{"formula": "an O vacancy holding one H in amorphous In-Sn oxide (In:Sn = 9:1)", "case": "Fermi level at the conduction band minimum, against ½O2 and ½H2", "xc": "r²SCAN", "remark": "a learned potential made the glass; not checked against measurements; some of its traps are shallow in r2SCAN, and may ionise in a larger cell; at some sites another trap is over 1 eV lower", "root-mean-square deviation of the formation energy from its site average, charge -1 [eV]": 1.14}
{"formula": "an O vacancy holding one H in amorphous In-Si oxide (In:Si = 14:1)", "case": "Fermi level at the conduction band minimum, against ½O2 and ½H2", "xc": "HSE06 (relaxed in HSE06)", "remark": "a learned potential made the glass; not checked against measurements", "root-mean-square deviation of the formation energy from its site average, charge +1 [eV]": 0.50}
{"formula": "oxygen vacancy in amorphous In–Sn–Zn–O (In:Sn:Zn = 4:1:1)", "case": "EF = E_CBM, μ = ½E(O2)", "xc": "r²SCAN", "remark": "a learned potential made the glass; not checked against measurements", "root-mean-square deviation of the formation energy from its site average, charge +2 [eV]": 0.64}
{"formula": "F_O defect in a-In-Zn-O (In/Zn = 1/5)", "case": "EF − E_CBM = 0, vs. ½F2 and ½O2", "xc": "HSE06", "remark": "a learned potential made the glass; not checked against measurements", "root-mean-square deviation of the formation energy from its site average, charge +1 [eV]": 0.43}
{"formula": "V_O in a-In-Hf-O (In:Hf = 5:1)", "case": "EF = E_CBM, μ = ½E(O2)", "xc": "HISS", "remark": "a learned potential made the glass; not checked against measurements", "root-mean-square deviation of the formation energy from its site average, charge +2 [eV]": 0.53}
{"formula": "one H substituting for O in amorphous Al-Sn-Zn oxide (Al:Sn:Zn = 1:2:4)", "case": "EF − E_CBM = 0, vs. ½O2 and ½H2", "xc": "DD-PBE0", "remark": "a learned potential made the glass; not checked against measurements; some of its traps are shallow in r2SCAN, and may ionise in a larger cell; at some sites another trap is over 1 eV lower", "root-mean-square deviation of the formation energy from its site average, charge -1 [eV]": 0.62}
{"formula": "a-In-Ga-Zn-O (In:Ga:Zn = 1:3:2) containing an O_i defect", "case": "EF = E_CBM, μ = ½E(O2)", "xc": "DD-PBE0", "remark": "a learned potential made the glass; not checked against measurements, and a related check on crystals missed", "root-mean-square deviation of the formation energy from its site average, charge -2 [eV]": 0.40}
{"formula": "Cl_O in amorphous In-Ga-Zn-O (In:Ga:Zn = 1:4:1)", "case": "EF − E_CBM = 0, vs. ½Cl2 and ½O2", "xc": "r²SCAN", "remark": "a learned potential made the glass; not checked against measurements; some of its traps are shallow in r2SCAN, and may ionise in a larger cell", "root-mean-square deviation of the formation energy from its site average, charge -1 [eV]": 0.23}
{"formula": "one H trapped in an O vacancy in amorphous SnO2", "case": "EF − E_CBM = 0, vs. ½O2 and ½H2", "xc": "HSE06", "remark": "a learned potential made the glass; not checked against measurements; some of its traps are shallow in r2SCAN, and may ionise in a larger cell; at some sites another trap is over 1 eV lower", "root-mean-square deviation of the formation energy from its site average, charge -1 [eV]": 0.86}
{"formula": "amorphous indium tin oxide (In:Sn = 1:1 in atomic ratio) with interstitial hydrogen", "case": "EF = E_CBM, μ = ½E(H2)", "xc": "DD-PBE0", "remark": "a learned potential made the glass; not checked against measurements", "root-mean-square deviation of the formation energy from its site average, charge +1 [eV]": 0.23, "standard deviation of E_form across sites for q = -1 (only the hydride included at q = -1) [eV]": 0.28}
{"formula": "interstitial H in amorphous In-Hf-Zn oxide (In:Hf:Zn = 3:1:2)", "case": "Fermi level at the conduction band minimum, against ½H2", "xc": "DD-PBE0", "remark": "a learned potential made the glass; not checked against measurements", "root-mean-square deviation of the formation energy from its site average, charge +1 [eV]": 0.27, "standard deviation of E_form across sites for q = -1 (only the hydride included at q = -1) [eV]": 0.34}
{"formula": "oxygen vacancy in amorphous In–Sn–Zn–O (In:Sn:Zn = 1:1:1)", "case": "EF = E_CBM, μ = ½E(O2)", "xc": "HSE06", "remark": "a learned potential made the glass; not checked against measurements", "root-mean-square deviation of the formation energy from its site average, charge +2 [eV]": 0.81}